Calculated properties

CdZnTe2 (P3m1), In on the Cd site, dopant: In, 11.1% by GGA-PBEsol → calculated largest eigenvalue gap in the neighborhood of the Fermi level 0.678 eV, calculated occupied-unoccupied gap 0.000 eV